According to r2SCAN+rVV10, C8H18Cl6N10P6 in P-1 has a distance between the nearest carbon and hydrogen atoms of 1.09 angstrom, a distance between the nearest carbon and nitrogen atoms of 1.46 angstrom, a distance between the nearest phosphorus and nitrogen atoms of 1.57 angstrom and a distance between the nearest phosphorus and chlorine atoms of 2.02 angstrom.